Calculated properties

NbVO5 (P21/m); hybrid DFT (HSE06); atomic volume 13.1 Å³ per atom
VMo2C2 (R-3m), (11-20) surface, 7.4 Å film; r²SCAN+SOC (remark: doubtful: it includes the strain energy of another functional's geometry); surface energy γ 3.04 J m-2
Fe3CoP4 (Pm), Pt(Co), 1 out of 4; PBEsol+DMFT; maximum long-time d-shell magnetic moment in the paramagnetic phase 0.270 μB; largest equal-time local magnetic moment of any d shell 1.635 μB
(110) YHfIr2 surface (P4/mmm), slab thickness = 4.5 Å; DFT (LDA) (remark: doubtful: it includes the strain energy of another functional's geometry); surface energy γ 1.81 J m-2
Ti4VN4 (I4/m); r²SCAN+D3(BJ); atomic volume 10.0 Å³ per atom
(101) TaRu2 surface (I41/amd), slab thickness = 7.6 Å; hybrid DFT (HSE06); computed bandgap 0.00 eV
(100) Mn2CoAl2B2 surface (Cmmm), slab thickness = 5.7 Å; DFT (r2SCAN); magnetic moment 0.84 μB per atom
Cd6S4SeTe (P3m1), In substituting for Cd (site 5 of 6), 1 in 18; DFT (r2SCAN); lattice constant a 4.292 Å; lattice constant c 20.92 Å; ⟨d⟩ from the doped site to its 4 NNs 2.565 Å; relative change in volume per atom 1.014 %
(11-20) Na2LiCoH6 surface (P-3m1), slab thickness = 10.0 Å; DFT (LDA) (remark: doubtful: it includes the strain energy of another functional's geometry); surface energy γ 0.50 J m-2
(11-20) silver chloride surface (R3m), slab thickness = 10.4 Å; MVS; conduction band minimum below the vacuum level 4.60 eV; vs measured: AgCl (Fm-3m): electron affinity = 3 eV
CuZn (R-3m), with +1.5% equibiaxial strain applied parallel to (111); DFT-PBEsol; electronic DOS in a window of about ±0.4 eV centered on the Fermi energy 0.254 states/eV per atom
(110) Mn2IrAl surface (F-43m), slab thickness = 4.1 Å; DFT-PBEsol; electronic DOS in a window of about ±0.2 eV centered on the Fermi energy 0.749 states/eV per atom; spin polarization P close to the Fermi level -28.35 %; maximum local spin moment 3.823 μB
delta-Pd2Al3 (P-3m1), Hf(Al) (6-fold site), 1 out of 27; MS-PBEl (remark: doubtful: it includes the strain energy of another functional's geometry); ΔE_sub 1.00 eV
nitinol (Immm); DFT-PBEsol; electronic DOS in a window of about ±0.4 eV centered on the Fermi energy 1.082 states/eV per atom
NaYCoWO6 (P21), Vac(Y) (q = 0), 40-atom supercell; DFT-PBEsol (remark: doubtful); computed widest DOS gap near the Fermi level E_F 0.266 eV
WPd4, (001) film, about 8 Å thick; hybrid DFT (HSE06); electronic DOS in a window of about ±0.2 eV centered on the Fermi energy 0.566 states/eV per atom
(10-11) MgBe2N2 surface (P-3m1), slab thickness = 11.4 Å; PBEsol+D3; computed smallest direct gap 3.186 eV
SrLaFeSnO6 (Pc), Vac(O) (q = 0) (site 4 of 6), 40-atom supercell; hybrid DFT (HSE06) (remark: not the ground state); maximum host-atom displacement Δr_max 0.294 Å
HfAgZn (P-62m), Vac(Ag) (q = 0) (next to 2 Ag, 3 Hf and 6 Zn), 27-atom supercell; r²SCAN+SOC; electronic DOS in a window of about ±0.4 eV centered on the Fermi energy 0.622 states/eV per atom
MnWN2 (P63/mmc), Mo(W), 1 out of 8; r²SCAN-L; electronic DOS in a window of about ±0.4 eV centered on the Fermi energy 0.416 states/eV per atom; spin polarization P close to the Fermi level -13.68 %; M_tot per cell 19.9 μB; maximum local spin moment 2.436 μB
Nb6Mo5Al (Immm); DFT-PBEsol (remark: without LO-TO splitting); highest Γ-point phonon frequency 320 cm⁻¹
Y8PSe4S3 (R-3m); BEEF-vdW; electronic DOS in a window of about ±0.4 eV centered on the Fermi energy 0.397 states/eV per atom
(010) CaIrGaSn surface (Cmc21), slab thickness = 10.5 Å; hybrid DFT (HSE06) (remark: doubtful); electronic DOS in a window of about ±0.2 eV centered on the Fermi energy 0.387 states/eV per atom
Zn2Sn2PBi2Sb (P1); DFT-PBEsol; E_f 0.02 eV/atom
(11-20) CsLi2BiBr6 surface (R-3), slab thickness = 3.5 Å; hybrid DFT (HSE06); computed smallest direct gap 2.080 eV
Ag2HgSnSe4 (Pmn21), Bi substituting for Ag, 1 in 8; HSEsol; computed widest DOS gap near the Fermi level E_F 0.795 eV; computed HOMO-LUMO energy gap ΔE_HL 0.795 eV
TiNb2 (I4/mmm), Zr substituting for Ti, 1 in 9; hybrid DFT (HSE06) (remark: doubtful: the cell isn't fully relaxed); electronic DOS in a window of about ±0.4 eV centered on the Fermi energy 1.129 states/eV per atom
Ba2Ir3RhGa10 (Cm); MACE-MPA-0 (machine-learned potential) (remark: doubtful: the cell and its end members may not have kept one structure); E_mix (ref. BaIr2Ga5 and BaRh2Ga5, both Immm) 1.654 meV per atom
Mn2Fe (C2/m); DFT (r2SCAN); electronic DOS in a window of about ±0.2 eV centered on the Fermi energy 1.084 states/eV per atom
ZrPdSi (P31m), Al(Si) (next to 6 Pd and 3 Zr), 1 out of 9; r²SCAN+SOC (remark: doubtful: it includes the strain energy of another functional's geometry); ΔE_sub 0.47 eV
(100) ruthenium monoboride surface (Immm), slab thickness = 5.8 Å; DFT-PBEsol; electronic DOS in a window of about ±0.2 eV centered on the Fermi energy 0.617 states/eV per atom
yttrium scandium aluminum garnet (Ia-3d), Sc(Y) (q = 0), supercell size: 80 atoms, reference: pure elements; hybrid DFT (HSE06); energy of formation 0.95 eV